{"compound": "NiCuAl2", "space_group": "Cm", "method": "vdW-DF3-opt2", "density of states within about 0.2 eV of the Fermi level [states/eV per atom]": 0.231, "mean Fermi velocity [10⁵ m/s]": 8.409}
{"compound": "Ba2 F6 Zn1", "space_group": "P3̄m1", "system": "+0.75% uniaxial strain along [0001]", "method": "HSE06+BSE", "binding energy of the lowest direct exciton [eV]": 1.718, "refractive index at 589 nm with excitons": 1.656}
{"compound": "Hf1 K2 Na2 Te4", "space_group": "C222", "method": "rev-vdW-DF2", "formation energy [eV per atom]": -0.90}
{"compound": "Cd3 Mg2 S4 Te1", "space_group": "R3m", "method": "PET-MAD-S 1.6 (machine-learned potential)", "bulk modulus [GPa]": 53}
{"compound": "Ba1 Bi2 O6", "space_group": "P3̄1m", "method": "LDA", "formation energy [eV per atom]": -1.70}
{"compound": "Ba2 Mn1 O6 Te1", "space_group": "Fm3̄m", "system": "-1.5% biaxial strain in the (001) plane", "method": "HSE", "remark": "not the ground state", "density [g/cm³]": 6.715, "mean distance to the nearest neighbour [Å]": 2.132, "shortest distance from Mn to its first shell of neighbours [Å]": 2.129, "longest distance from Mn to its first shell of neighbours [Å]": 2.243, "strain normal to the (001) plane [%]": 1.558}
{"compound": "Cr1 Mn2 Ni1", "space_group": "Fm3̄m", "method": "GGA-PBEsol", "remark": "doubtful", "density of states within about 0.2 eV of the Fermi level [states/eV per atom]": 1.125, "mean Fermi velocity [10⁵ m/s]": 1.985, "spin polarisation near the Fermi level [%]": -55.56, "shear modulus (Hill average) [GPa]": 54.76, "Young's modulus (Hill average) [GPa]": 149.2, "elastic constant C11 [GPa]": 199.9}
{"compound": "Cd5 Cu1", "space_group": "P4/mmm", "method": "r2SCAN+D4+SOC", "volume [Å³ per atom]": 19.3}
{"compound": "Mg3Mo2WRh6", "space_group": "Cmmm", "method": "r²SCAN", "density of states within about 0.4 eV of the Fermi level [states/eV per atom]": 0.585, "highest zone-centre vibration of the computed cell [cm⁻¹]": 337.5, "energy of mixing from MgWRh2 and MgMoRh2 in the P4/mmm structure [meV/atom]": -2.666}
{"compound": "SO3", "space_group": "P21/c", "system": "+0.75% biaxial strain in the (001) plane", "method": "rVV10", "energy relative to the unstrained cell [meV/atom]": 0.226, "mean in-plane stress, positive in tension [GPa]": 0.360}
{"compound": "InGa5Sb6", "space_group": "P-4m2", "method": "PET-MAD-S 1.6 (machine-learned potential)", "shear modulus (Hill average) [GPa]": 26.78, "Young's modulus (Hill average) [GPa]": 67.49, "elastic constant C11 [GPa]": 87.58, "elastic constant C12 [GPa]": 17.63, "elastic constant C13 [GPa]": 35.00, "elastic constant C33 [GPa]": 71.83}
{"compound": "Cd2 Mg1 O6 W1", "space_group": "R3", "method": "HSE", "electron effective mass [electron masses]": 0.88}